Calculated properties

A vacancy of C next to interstitial H in C in Fd-3m (in its lowest form at each charge) was studied in r2SCAN meta-GGA, where its lowest of the three principal elastic dipole components, charge -1, Fermi level pinned to the VBM (positive = lattice dilation) equals 3.3 eV, its middle principal elastic dipole moment at charge -1, Fermi level at VBM (sign convention: positive expands the crystal) equals 3.3 eV and its P_1 in the -1 charge state for E_F = E_v (elastic dipole principal values ordered P_1 ≥ P_2 ≥ P_3, positive for dilatation of the crystal) equals 11.4 eV.
Within HSE06 hybrid DFT, interstitial Cr in monoclinic HfO2 in P21/c (in the lowest form on its migration path) (remark: a rival form or path lies close; the supercell may bias an open shell's anisotropy; not checked against measurements) is found to have a lowest of the three principal elastic dipole components, charge +3, Fermi level pinned to the VBM (positive = lattice dilation) of -6.3 eV, a middle principal elastic dipole moment at charge +3, Fermi level at VBM (sign convention: positive expands the crystal) of 14.1 eV and a P_1 in the +3 charge state for E_F = E_v (elastic dipole principal values ordered P_1 ≥ P_2 ≥ P_3, positive for dilatation of the crystal) of 22.0 eV.
A Hf-for-Ge substitution in α-quartz germanium dioxide in P3₁21 (most favourable atomic arrangement for each defect charge) was studied in HSEsol (remark: not checked against measurements), where its lowest eigenvalue of the elastic dipole tensor in charge state 0 (positive for lattice expansion) equals 1.7 eV, its middle principal value of the elastic dipole tensor P_ij at q = 0 (positive = expands the crystal) equals 4.1 eV and its largest principal value of the elastic dipole tensor in charge state 0 (positive for lattice expansion) equals 7.0 eV.
Within HSEsol, a vacancy of In in InGaZnO4 in P2/m (with its cations ordered, in its lowest form at each charge) (remark: the supercell may bias an open shell's anisotropy; not checked against measurements) is found to have a lowest of the three principal elastic dipole components, charge -2, Fermi level pinned to the VBM (positive = lattice dilation) of -0.9 eV, a middle principal elastic dipole moment at charge -2, Fermi level at VBM (sign convention: positive expands the crystal) of 3.0 eV and a P_1 in the -2 charge state for E_F = E_v (elastic dipole principal values ordered P_1 ≥ P_2 ≥ P_3, positive for dilatation of the crystal) of 3.9 eV.